Simulation summary

PBEsol gives tetragonal CdPb3S2Se2 (space group #139) (remark: doubtful: the cell and its end members may not have kept one structure) an E_mix (ref. Pb2SSe and Cd2SSe, both P4/mmm) of 23.16 meV atom⁻¹. SevenNet-l3i5 (machine-learned potential) gives tetragonal CdPbSSe (space group #119) (remark: doubtful: the cell and its end members may not have kept one structure) an E_mix (ref. Pb2SSe and Cd2SSe, both P4/mmm) of 9.171 meV atom⁻¹.